KInMo2O8 (P-3m1) was studied in PET-MAD-S 1.6 (machine-learned potential) (remark: without LO-TO splitting), where its highest Γ-point phonon frequency equals 965 1/cm.
Within rev-vdW-DF2, gold monosulfide (C2/m) is found to have a bulk modulus K of 30 GPa.
Within r2SCAN, In2ZnN (Cmcm) (+1.5% uniaxial strain along [100]) is found to have a volume of 17.0 Å^3/atom.
HfIrSn (Pnma) was studied in HSE06 (remark: doubtful: it includes the strain energy of another functional's geometry), where its relative energy vs. the P-62m polymorph equals 193.0 meV atom⁻¹.
YPd2Mg3 (P6/mmm) was studied in HSE06, where its density of states within about 0.2 eV of the Fermi energy equals 0.518 states/eV per atom.
ordered BaSrSi0.5Ge0.5 (P-4m2) was studied in PBEsol+SOC (remark: doubtful: the gap is so narrow that the bands may be crossed or inverted), where its calculated band gap equals 0.06 eV.
Ti3PbO (Cmcm) (on the lattice of Zr3PbO) was studied in PBEsol, where its average nearest-neighbor distance ⟨d_NN⟩ equals 2.348 Å and its mean distance d_avg of the 2 nearest atoms from the Ti site equals 2.185 Å.
calcium difluoride (P63/mmc) (at 4 GPa) was studied in HSE06, where its a-axis lattice constant equals 3.851 Å, its c-axis length equals 5.474 Å, its mass density equals 3.688 g/cm³, its average nearest-neighbor distance ⟨d_NN⟩ equals 2.352 Å, its smallest first-neighbour distance of fluorine equals 2.223 Å and its largest F–ligand distance in the first coordination shell equals 2.737 Å. In the lab, CaF2 (cubic, Fm-3m) at ambient pressure shows a density of 3.18 g/cm³ (293 K).
Within MACE-MPA-0 (machine-learned potential), ZrRu2Si3 (I4/mmm) is found to have a lowest q = 0 optical phonon frequency ν_opt (minus sign if imaginary) of 41.12 1/cm.
TiAu2 (I4/mmm) (+0.75% biaxial strain in the (110) plane) was studied in PBEsol, where its density of states within about 0.2 eV of the Fermi energy equals 0.616 states/eV per atom, its ⟨v_F⟩ equals 2.132 10⁵ m/s, its spin polarization near E_F equals 34.06 %, its maximum spin magnetic moment on a single atom equals 0.223 Bohr magnetons and its average in-plane stress (tensile positive) equals 2.724 GPa.
ordered Hf0.75Zr0.25O2 (R-3m) (at 5 GPa) was studied in LDA, where its calculated band gap equals 3.46 eV.
Within PBEsol, Zn4Cu3 (I4/mmm) (+3% uniaxial strain along [110], other dimensions held) is found to have a density of states within about 0.2 eV of the Fermi energy of 0.230 states/eV per atom, a strain energy per atom of 7.623 meV atom⁻¹ and an applied uniaxial stress (σ > 0 for tension) of 6.221 GPa.
Te2Se (P63mc) (+1.5% uniaxial strain along [0001]) was studied in r²SCAN+D3(BJ), where its effective mass of electrons equals 0.12 m0.
MgGa2Se3Te (C2) was studied in HSE06, where its calculated band gap equals 2.32 eV.
ordered WSe0.75Te1.25 (Cm) was studied in rev-vdW-DF2, where its calculated min. direct gap equals 0.926 eV.
ZrNbGa (I4/mmm) (+2% uniaxial strain along [110]) was studied in r2SCAN, where its strain averaged over the two transverse directions equals -0.347 %.
Sr3SiS (Pm-3m) was studied in MACE-MPA-0 (machine-learned potential), where its volume equals 35.3 Å^3/atom.
HgCd3Se2Te2 (P3m1) was studied in HSE06, where its volume equals 32.1 Å^3/atom.
Within PBEsol, UFeSn (P-62m) (remark: doubtful) is found to have a density of states within about 0.2 eV of the Fermi energy of 1.489 states/eV per atom, a spin polarization near E_F of 77.97 % and a maximum spin magnetic moment on a single atom of 1.546 Bohr magnetons.
Within TASK, Cr2Hf2C3 (R3m) (+1% biaxial strain in the (10-10) plane) (remark: doubtful: the average over energy may be far from the value at the Fermi level itself, and can even change the other way) is found to have a density of states within about 0.2 eV of the Fermi energy of 0.217 states/eV per atom.
Within PBEsol, ordered CaAl1.5Ga0.5Se4 (Pm) is found to have a hole effective mass (harmonic mean over directions) of 0.577 m0.
Within PET-OMAD-S (machine-learned potential), W4Ta3Mo9 (Pm-3m) (+2.4% biaxial strain in the (110) plane) is found to have a volume of 16.1 Å^3/atom.
Within PBEsol, Co13Fe3 (Amm2) (remark: doubtful) is found to have a density of states within about 0.4 eV of the Fermi energy of 1.136 states/eV per atom, a spin polarization near E_F of -44.63 % and a maximum spin magnetic moment on a single atom of 2.524 Bohr magnetons.
Within r2SCAN, Cu2HfTe3 (C2/m) (-2.4% uniaxial strain along [100]) is found to have a strain energy per atom of 3.789 meV atom⁻¹ and an applied uniaxial stress (σ > 0 for tension) of -1.989 GPa.
Within PBEsol, RbSmO2 (R-3m) (+1.5% uniaxial strain along [0001]) is found to have a strain averaged over the two transverse directions of -0.265 %.
Al5Zn (Pmma) was studied in r²SCAN-L, where its volume equals 15.7 Å^3/atom.
Within HSEsol, MoSn2 (Fddd) is found to have a volume of 20.0 Å^3/atom.
Nb7Ti (I4/mmm) was studied in HSEsol, where its volume equals 17.4 Å^3/atom.
ordered PbSe0.75Te0.25 (P2/c) was studied in MACE-MPA-0 (machine-learned potential), where its E − E(Imm2 ordering) equals -9.670 meV atom⁻¹.
Within CHGNet 0.3.0 (machine-learned potential), In5CN4 (I4/m) is found to have a volume of 13.7 Å^3/atom.
Within r2SCAN, Ta3Co4Al (P4/mmm) is found to have a density of states within about 0.2 eV of the Fermi energy of 0.577 states/eV per atom.
CaMgPd2Si2 (P-3m1) (-0.5% uniaxial strain along [11-20]) was studied in r2SCAN, where its a-axis lattice constant equals 4.236 Å, its c-axis length equals 7.045 Å, its mass density equals 5.074 g/cm³, its average nearest-neighbor distance ⟨d_NN⟩ equals 2.621 Å, its smallest first-neighbour distance of magnesium equals 2.738 Å and its largest Mg–ligand distance in the first coordination shell equals 2.856 Å.